DFT results

We ran DFT-PBE on FePtGe2 (space group P21, No. 4) ((001) plane strained biaxially by +2.4%) and found that its lattice constant a is 4.905 Å, its lattice constant b is 4.823 Å, its lattice constant c is 5.126 Å, its density is 10.85 g/cm³, its mean distance to the nearest neighbour is 2.433 Å and its shortest distance from Fe to its first shell of neighbours is 2.403 Å.

When Zn5S2Se2Te (space group I-4m2) is calculated with PET-OMat-S (machine-learned potential), the bulk modulus is 57 GPa.

When MoReS3Se (space group P3m1, No. 156) is calculated with r2SCAN+rVV10, the density of states within about 0.2 eV of the Fermi level is 0.367 states/eV per atom, the spin polarisation near the Fermi level is 60.95 % and the largest spin moment on one atom is 0.744 μB.

When cubic La2O3 (space group Ia-3, No. 206) is calculated with PBE0, the calculated smallest direct gap is 5.802 eV. Experimentally, La2O3 (C-form, Ia-3) has an optical gap of 5.6 eV (film, onset of strong absorption, UV absorption edge).

We ran DFT-PBE on BiTaO4 (space group Cmc21, No. 36) (uniaxial strain ε = +0.75% along [100]) and found that its hole mass (harmonic mean over directions) is 1.378 m_e, its energy relative to the unstrained cell is 0.765 meV/atom and its uniaxial stress, positive in tension is 2.318 GPa.

When YGa3N4 (space group Cmmm) is calculated with DFT (LDA) (remark: doubtful: it includes the strain energy of another functional's geometry), the energy of formation is -0.70 eV per atom.

We ran DFT-PBEsol on In3Al3N4Sb2 (space group P3m1, No. 156) and found that its volume is 17.7 Å³ per atom.

When monoclinic HfO2 is calculated with HSE06@PBE, the calculated band gap is 5.84 eV. In the lab, it shows a band gap of 5.8 eV (monoclinic).

When Ba2CaTi3O9 (space group Cmmm) (+1.2% shear strain between [001] and [100]) is calculated with AM05 (remark: doubtful: the result may have an error that comes from the set-up or the analysis), the mean electron mass is 0.55 electron masses.

When Ba3Ti2SnO9 (space group Cmm2, No. 35) (+2.4% [010] uniaxial strain, lateral dimensions fixed) is calculated with RPBE, the calculated band gap is 1.90 eV.

When LaLuAl2O6 (space group P-3m1) is calculated with PET-OMAD-S (machine-learned potential) (remark: doubtful: it relaxed to a cell whose proportions differ from the given one's by over 8%), the volume is 12.3 Å³ per atom.

When Li4TiO4 (space group Cmcm) (+1% uniaxial strain along [001]) is calculated with GLLB-SC (remark: doubtful: the k-points may have missed a band edge, or a crossing of bands), the mean electron mass is 4.88 electron masses.

We ran DFT-PBE on ScNiSb (space group F-43m, No. 216) (with the lattice vectors of LuNiSb) (remark: without LO-TO splitting) and found that its top optical phonon is 202 cm⁻¹.

When Ba2LaRuO6 (space group C2/m, No. 12) (P = 5 GPa) is calculated with DFT-PBE, the density is 6.565 g/cm³, the mean distance to the nearest neighbour is 2.153 Å and the shortest distance from Ru to another atom is 1.961 Å.

We ran DFT-PBEsol on WGeSi (space group Ibam) (-2.4% uniaxial strain along [010]) and found that its volume is 13.9 Å³ per atom.

We ran LAK on Pb2GeS2Se (space group P3m1, No. 156) (remark: doubtful: it includes the strain energy of another functional's geometry) and found that its energy of formation is -0.51 eV per atom.